{"formula": "C in place of N at the 180° domain wall on (21-30) in wurtzite AlN", "case": "an IDB* with a kink every 2½ cells, whose step moves those kinks, at -2% biaxial strain across the polar axis, charge -1, one defect per 81 Å² of wall", "xc": "r2SCAN+rVV10", "min. C bond length (most stable DW site) [Å]": 1.85, "AIM charge of C (Bader partitioning) at its optimal site at the domain wall [e]": -3.11, "minimum C bond length in the lower-energy domain [Å]": 1.86, "QTAIM (Bader) net charge of C in its favored domain [e]": -3.09}